Calculated properties

HfO2 (Pca21), Sc on Hf's site next to Si on Hf's site, charge -2, spin 1/2, about C1 symmetry, nucleus: Hf with 7 O at 2.09 to 2.23 Å, 3.32 Å from the atom with the most spin by HSE06 hybrid DFT (remark: the electron may be partly the host's own) → net spin on the atom (in its Voronoi cell) 0.004 electrons, net d spin on the atom (in its PAW sphere) 0.003 electrons